## cubic In<sub>2</sub>IrLi (Fm-3m)
r2SCAN results
line resistivity at 8 nm linewidth and 300 K (square cross-section, r2SCAN): 22.0 micro-ohm cm

## hexagonal LuTe (P6<sub>3</sub>/mmc)
r2SCAN results
line resistivity at 8 nm linewidth and 300 K (square cross-section, r2SCAN): 52.3 micro-ohm cm

## tetragonal Zr<sub>2</sub>GaGeTe<sub>2</sub> (P-4m2)
r2SCAN results
line resistivity at 8 nm linewidth and 300 K (square cross-section, r2SCAN): 51.0 micro-ohm cm

## tetragonal Cu<sub>2</sub>Sb (P4/nmm)
r2SCAN results
line resistivity at 8 nm linewidth and 300 K (square cross-section, r2SCAN): 21.6 micro-ohm cm

## LiPt2In4 (P4/mmm)
r2SCAN results
line resistivity at 8 nm linewidth and 300 K (square cross-section, r2SCAN): 18.9 micro-ohm cm

## rhombohedral Sr<sub>2</sub>GeC<sub>3</sub>H<sub>2</sub> (R-3m)
r2SCAN results
line resistivity at 8 nm linewidth and 300 K (square cross-section, r2SCAN): 46.3 micro-ohm cm

## LiZr3N4 (Pm-3m)
r2SCAN results
line resistivity at 8 nm linewidth and 300 K (square cross-section, r2SCAN): 31.3 micro-ohm cm

## tetragonal NiSrN (P4<sub>2</sub>/mmc)
r2SCAN results
line resistivity at 8 nm linewidth and 300 K (square cross-section, r2SCAN): 6.2 micro-ohm cm

## tetragonal Au<sub>2</sub>PdLi<sub>2</sub>Na (P4/mmm)
r2SCAN results
line resistivity at 8 nm linewidth and 300 K (square cross-section, r2SCAN): 13.1 micro-ohm cm

## YbNi2P2 (I4/mmm)
r2SCAN results
line resistivity at 8 nm linewidth and 300 K (square cross-section, r2SCAN): 17.5 micro-ohm cm

## hexagonal Al<sub>4</sub>GaW (P6<sub>3</sub>22)
r2SCAN results
line resistivity at 8 nm linewidth and 300 K (square cross-section, r2SCAN): 34.4 micro-ohm cm

## tetragonal Al<sub>2</sub>ZnSrSi (I4mm)
r2SCAN results
line resistivity at 8 nm linewidth and 300 K (square cross-section, r2SCAN): 44.5 micro-ohm cm

## hexagonal SnCuLi (P6<sub>3</sub>/mmc)
r2SCAN results
line resistivity at 8 nm linewidth and 300 K (square cross-section, r2SCAN): 21.4 micro-ohm cm

## cubic Tl<sub>3</sub>Th (Pm-3m)
r2SCAN results
line resistivity at 8 nm linewidth and 300 K (square cross-section, r2SCAN): 25.5 micro-ohm cm

## LaThP2 (R-3m)
r2SCAN results
line resistivity at 8 nm linewidth and 300 K (square cross-section, r2SCAN): 40.9 micro-ohm cm

## tetragonal Pt<sub>2</sub>Mg<sub>2</sub>LiSb<sub>2</sub> (P-4m2)
r2SCAN results
line resistivity at 8 nm linewidth and 300 K (square cross-section, r2SCAN): 39.3 micro-ohm cm